AgTaS3 (Cmcm), Mo substituting for Ta, 1 in 6 | r²SCAN | near-Fermi-level density of states (DOS, window half-width ≈ 0.4 eV) 0.118 states/eV per atom
monoclinic SnGeSiN4 (Cc, #9) | PET-OMAD-S (machine-learned potential) | formation energy per atom -0.3 eV/atom
MgTaNbO6 (P-421m), Zr substituting for Nb, 1 in 4 | PBEsol | substitution energy E_sub 0.3 eV
cubic PtHgSn (F-43m, #216), (110) slab, 4.5 Å thick film | PBEsol | theoretical bandgap 0.0 eV
trigonal RuCu2Al6 (P-3m1, #164), (10-10) slab, 10.6 Å thick film | PET-MAD-S 1.6 (machine-learned potential) | surface energy γ 1.7 J/m2
TaMoN2 (P-3m1) | PBE | elastic stiffness constant C33 764.1 GPa | elastic stiffness constant C44 259.8 GPa | Poisson's ratio (Voigt–Reuss–Hill average) 0.238
trigonal Sn4Ge2SeTe5 (P3m1, #156), Ag atom occupying a Sn lattice site (site 1 of 4), substitution level 1/12 | PBE | substitution energy E_sub 0.7 eV
orthorhombic PbGeO4 (Cmmm, #65), (010) slab, 6.9 Å thick film | PBE | surface energy γ 0.5 J/m2
monoclinic Co4Pd3 (C2/m, #12) | r²SCAN | magnetization M 1.2 μB/atom
AuCrO2 (R-3m) | WC | largest atomic spin magnetic moment 2.838 Bohr magnetons
cubic AlSb (F-43m, #216), (110) slab, 6.5 Å thick film | HSE06 | electron affinity 5.0 eV; vs experiment: electron affinity 3.6 eV (single crystal, (110) face, 300 K)
trigonal WMo3Se2Te6 (P3m1, #156) | rVV10 | unit-cell parameter a 3.535 Å | lattice parameter c 27.97 Å
ilmenite-type LiAsO3 (R-3), (11-20) surface, 9.6 Å film | HSE06@PBE | ionization potential 8.8 eV
thortveitite-type Mg2As2O7 (C2/m), (110) surface, 5.2 Å film | PBE | electron affinity 4.5 eV
Heusler TiFe2Sn | r²SCAN | near-Fermi-level density of states (DOS, window half-width ≈ 0.4 eV) 0.147 states/eV per atom
tetragonal Zr3CN2 (I4/mmm, #139), neutral N vacancy, 30 atoms per supercell | r²SCAN | near-Fermi-level density of states (DOS, window half-width ≈ 0.4 eV) 0.253 states/eV per atom